{"formula": "wurtzite AlN", "sg": "P63mc", "case": "C on N's site next to S on N's site, charge +1, spin 1/2, about Cs symmetry, nucleus: Al with 4 N at 1.88 to 1.90 Å, 4.76 Å from the atom with the most spin, mean of 2 alike", "xc": "PBEsol on HSE06 geometries", "remark": "the isotropic part lacks core polarization", "isotropic ²⁷Al hyperfine coupling a [MHz]": 3.91, "axial ²⁷Al hyperfine coupling b (A∥ = a + 2b) [MHz]": 1.25}